Calculated properties

[r2SCAN+rVV10] SiO2 on Si(110), Si dangling bond (backed by three Si, a centre of the Pb family) near the interface, 0.9 Å into the Si from interface 1, total charge 0, reaction: Si• + HF → Si-F + H (remark: one path at one site in one model; the released atom ends up bonded, not free; not checked against measurements): formation energy of the initial state from the neutral dangling bond and gas-phase HF = -0.22 eV, ETS − E(DB⁰) − E(HF, gas) = 0.81 eV, ΔEFS vs. DB⁰ + HF(g) = -0.39 eV, E(separated products) − E(separated reactants) = 0.18 eV
[LC-ωPBE] unsaturated bond on a Si atom bonded to three other Si atoms, close to the interface of Al2O3 on Si(001), 0.9 Å into the Si from interface 1, the upper (001) face of Si against Al2O3, total charge 0, reaction: Si• + HF → Si-F + H (remark: one path at one site in one model; the start was held apart, and is no minimum; the released atom ends up bonded, not free; the path dips below its start; not checked against measurements): formation energy of the initial state from the neutral dangling bond and gas-phase HF = -0.21 eV
[RPBE] a Si dangling bond (backed by two Si and one Ge) near the interface of SiO2 on Si0.5Ge0.5(001) strained to Si, 0.8 Å into the Si0.5Ge0.5 from interface 2, total charge 0, reaction: Si• + HF → Si-F + H (remark: one path at one site in one model; the released atom ends up bonded, not free; not checked against measurements): formation energy of the initial state from the neutral dangling bond and gas-phase HF = 0.41 eV, ETS − E(DB⁰) − E(HF, gas) = 1.49 eV, ΔEFS vs. DB⁰ + HF(g) = -0.41 eV, E(separated products) − E(separated reactants) = 0.73 eV
[r2SCAN] Si dangling bond with threefold C back-bonding near the nitrided SiO2/4H-SiC interfaces on the polar c-plane faces, 0.7 Å into the 4H-SiC from interface 1, the Si face, (0001), of 4H-SiC against nitrided SiO2, total charge 0, reaction: Si• + HF → Si-F + H (remark: one path at one site in one model; the reactants have a lower arrangement; not checked against measurements): formation energy of the initial state from the neutral dangling bond and gas-phase HF = -0.03 eV